Simulation summary

compound & symmetry & method & shear modulus [GPa] & Young's modulus [GPa] \\
\hline
Zr3EuC2N2 & No. 166 & r2SCAN & 150 & 362 \\